Within DFT-LDA, the (11-20) surface of B2NP (P3m1) (5.8 Å film) (remark: doubtful: it includes the strain energy of another functional's geometry) is found to have a γ<sub>surf</sub> of 0.08 J m-2. The (10-10) surface of wurtzite GaN (P63mc) (11.2 Å film) was studied in PBE+D4 (remark: doubtful: it includes the strain energy of another functional's geometry), where its γ<sub>surf</sub> equals 2.03 J m-2. Within DFT (PBE), NiCoF<sub>4</sub> (010) (#65) (6.7 Å film) (remark: doubtful) is found to have a γ<sub>surf</sub> of 0.44 J m-2. In the lab, the (110) surface of InP (F-43m) shows a surface energy of 0.86 J/m² (single crystal, (110) face, indentation bend fracture). Within DFT (PBEsol), zinc-blende indium phosphide (110) (#216) (6.3 Å film) (remark: doubtful: it includes the strain energy of another functional's geometry) is found to have a γ<sub>surf</sub> of 0.74 J m-2. The (111) surface of Sr2CoH6 (Fm-3m) (12.9 Å film) was studied in SevenNet-l3i5 (machine-learned potential), where its γ<sub>surf</sub> equals 0.35 J m-2. Si<sub>2</sub>CGe (11-20) (#156) (3.5 Å film) was studied in DFT-LDA (remark: doubtful: it includes the strain energy of another functional's geometry), where its γ<sub>surf</sub> equals 0.54 J m-2. AlRu<sub>2</sub>Ta (110) (#123) (4.4 Å film) was studied in DFT (PBE), where its γ<sub>surf</sub> equals 2.34 J m-2. zinc-blende mercury selenide (110) (15.5 Å film) was studied in PET-OMat-S+D3(BJ) (machine-learned potential), where its γ<sub>surf</sub> equals 0.31 J m-2. In experiments on ZrO2 (tetragonal, P42/nmc), the mean surface energy is 0.9 J/m² (nanostructure, surface enthalpy, nanocrystalline samples, area from XRD crystallite size, oxide melt solution calorimetry). tetragonal zirconia (100) (7.1 Å film) was studied in DFT (PBE) (remark: doubtful: it includes the strain energy of another functional's geometry), where its γ<sub>surf</sub> equals 0.90 J m-2. ordered Hg<sub>0.8</sub>Zn<sub>0.2</sub>Te (100) (#44) (4.5 Å film) was studied in DFT-LDA, where its γ<sub>surf</sub> equals 0.25 J m-2. orthorhombic SnAg<sub>3</sub> (100) (4.8 Å film) was studied in CHGNet 0.3.0 (machine-learned potential), where its γ<sub>surf</sub> equals 0.27 J m-2. D019 GaFe<sub>3</sub> (0001) (6.2 Å film) was studied in PW91 (remark: doubtful: it includes the strain energy of another functional's geometry), where its γ<sub>surf</sub> equals 1.97 J m-2.